formula & symmetry & functional & volume per atom [Å³/atom] \\
\hline
Ga2Al3Ge3Te4 & No. 164 & r²SCAN+rVV10 & 28.0 \\
LiYSn & No. 216 & PBE & 23.7 \\